{"formula": "SrCaTe4", "sg": "P4/nbm", "xc": "GGA-PBEsol", "formation energy [eV per atom]": -1.10}
{"formula": "tetragonal Ge2 Mo1 Nb2", "sg": "P4/mbm, No. 127", "xc": "vdW-DF2", "volume [Å³ per atom]": 17.6}
{"formula": "(11-20)-oriented rhombohedral Mg1 Se3 Te1 Zn3 surface", "sg": "R3m, No. 160", "case": "d_slab = 4.1 Å", "xc": "GGA-PBEsol", "electron affinity [eV]": 3.25}
{"formula": "tetragonal Ga2 Pd9 Ta1", "sg": "P4/mmm, No. 123", "case": "neutral Pd monovacancy (site 4 of 4), supercell of 48 atoms", "xc": "BEEF-vdW", "remark": "doubtful: the cells may differ in a second way, such as a distortion that only some of them made, so their differences needn't come from the stated change", "density of states within about 0.4 eV of the Fermi level [states/eV per atom]": 0.385}
{"formula": "(11-20)-oriented rhombohedral Cu2 Pd1 Y4 Zn1 surface", "sg": "R-3m, No. 166", "case": "d_slab = 7.3 Å", "xc": "HSE", "remark": "doubtful: it includes the strain energy of another functional's geometry", "surface energy [J/m²]": 1.16}
{"formula": "trigonal As2 Bi2 Hf3 Zr1", "sg": "P3m1, No. 156", "case": "P on the As site (next to 6 Hf), 1 out of 8", "xc": "OFR2", "remark": "doubtful: it includes the strain energy of another functional's geometry", "substitution energy [eV]": -0.76}
{"formula": "monoclinic ordered Ge0.8Sn0.1Si0.1", "sg": "Cm, No. 8", "xc": "r²SCAN", "mean distance from Si to its 4 nearest neighbours [Å]": 2.466, "mean distance from Sn to its 4 nearest neighbours [Å]": 2.599}
{"formula": "AlIn2Si3C3N3", "sg": "P31m", "xc": "PBE0", "calculated band gap [eV]": 4.14}